wurtzite InN [P63mc], Sn on In's site, charge +1, no free-carrier scattering, 1e20 defects/cm³; r2SCAN + T-matrix and Boltzmann transport (remark: this method missed its lab check on dopants that give free carriers; the defect's scattering is probably a little low); mean inverse phonon lifetime at 0.5 THz from defect-induced force-constant changes alone 0.0033 ns⁻¹; mean inverse phonon lifetime at 1 THz from defect-induced force-constant changes alone 0.052 ns⁻¹; mean inverse phonon lifetime at 1.5 THz from defect-induced force-constant changes alone 0.25 ns⁻¹; mean inverse phonon lifetime at 2 THz from defect-induced force-constant changes alone 0.86 ns⁻¹; mean inverse phonon lifetime at 3 THz from defect-induced force-constant changes alone 7.6 ns⁻¹; mean inverse phonon lifetime at 4 THz from defect-induced force-constant changes alone 10 ns⁻¹
CH₂CCHC* → CH₂CCC* + H* on Ni/Si-terminated NiSi(111); rev-vdW-DF2; d(C–H) at the transition state for the bond being cleaved 1.70 Å; abs(ν_imag) at the TS, rigid slab 903 cm^-1; net atomic Bader charges summed over the adsorbate in the transition state -2.81 e; ΔZPE‡ (forward) -0.15 eV
gas-phase ion-pair formation e⁻ + Co(C2Me2)(CO)(NO) → Co(C2Me2)(CO)⁺ + NO⁻ + e⁻, C2Me2: 2-butyne; r2SCAN-D4//ωB97X-D3(BJ) (remark: not checked against measurements); thermodynamic threshold energy at 0 K 9.02 eV
bare rutile-phase SnO₂(110) slab, ligand transfer O* + SOCl2 → O-SOCl* + Cl*, which hands Cl to a top Sn atom (originally bonded to 5 O), surface area of 1.29 nm² per cell; rev-vdW-DF2//r2SCAN+rVV10 (remark: not checked against measurements; sensitive to the slab's thickness); adsorption energy E_ads prior to reaction, with negative values for exothermic adsorption -0.87 eV; reaction energy from the separated reactants to the product -2.34 eV
Cr(CO)6 adsorbed on amorphous HfO2 with 6.7 OH per nm², coverage 0.84 per nm², intact; RPBE-D3//r2SCAN+rVV10 (remark: not checked against measurements; one small patch, and a learned potential made the glass); adsorption energy (negative if bound) -0.72 eV
intralayer interstitial Hf in free-standing monolayer HfSe₂ (1T phase); rev-vdW-DF2 (remark: depends on the cell's size; the same atoms are lower as another defect; not checked against measurements); E_form of the neutral defect relative to bulk hcp Hf 1.64 eV; E_form of the neutral defect, Hf-rich 1.64 eV; E_form of the neutral defect, Se-rich 5.47 eV
the gas-phase dissociative ionization e⁻ + nBu → nPr + CH2⁺ + 2 e⁻, parent molecule: butyl radical; B2GP-PLYP-D3(BJ)//ωB97X-D3(BJ) (remark: not checked against measurements); thermodynamic threshold energy at 0 K 14.37 eV
beta-Ga2O3 [C2/m], N on O's site next to N on O's site, charge -1, spin 1/2, on the O site with 3 Ga at a mean 1.87 Å and the O site with 3 Ga at a mean 1.87 Å, about C2h symmetry, nucleus: O with 3 Ga at 1.86 to 1.94 Å, 3.07 Å from the atom with the most spin, mean of 4 alike; HSE06 (remark: this charge is never the stable one); isotropic ¹⁷O hyperfine constant A_iso -1.39 MHz; anisotropic part b of the ¹⁷O hyperfine interaction (A∥ = a_iso + 2b) -1.11 MHz; nuclear quadrupole coupling constant of ¹⁷O 5.25 MHz; asymmetry parameter of the electric-field-gradient (EFG) tensor 0.31; integrated spin magnetization in the atom's Voronoi volume 0.005 electrons; atomic p spin population ρ_p (PAW sphere) 0.004 electrons
reaction Ir(EtCp)* → Ir(cyclo[C(CHCH3)CHCHCHCH])* + H* on Al/Ir-terminated IrAl(110); harmonic transition-state theory on rev-vdW-DF2 (remark: this method missed its lab check on barriers); log10(k_1/s⁻¹), forward step, T = 200 °C 7.7; log10(k_1/s⁻¹), forward step, T = 300 °C 8.5; log10(k_1/s⁻¹), forward step, T = 400 °C 9.1; log10 of the reverse rate constant in s⁻¹ at 300 °C, per site at unit coverages 7.4
SiCl3CH3 adsorbed on Si-terminated HfSi(210) (axes b < c < a); detailed balance with unit sticking on optB88-vdW//rev-vdW-DF2 (remark: the same calculation in rev-vdW-DF2 missed its lab check on binding energies); base-10 logarithm of the desorption rate constant in s⁻¹ at 200 °C 8.4; base-10 logarithm of the desorption rate constant in s⁻¹ at 300 °C 9.7; base-10 logarithm of the desorption rate constant in s⁻¹ at 400 °C 10.6
pristine ruthenium (0001) substrate, N atom (bonded to 2 H and C, and to Ru of the surface) of intact adsorbed MeNH2, 0.99 nm⁻² coverage; PBEsol ΔSCF on r2SCAN+rVV10 geometries (remark: not checked against measurements); core-level N 1s binding-energy shift (relative to N bonded to 2 H and C in gaseous MeNH2, after adding the adsorbate-free surface's work function) -0.16 eV
a-In-Ga-O (cation ratio In:Ga = 1:1), Ga atom (bonded to 5 O at 1.84 to 2.14 Å), quenched sample no. 4, free of defects; r2SCAN (remark: such values missed their lab check; a learned potential made the glass); C_Q(⁷¹Ga) -12.9 MHz; EFG tensor asymmetry 0.26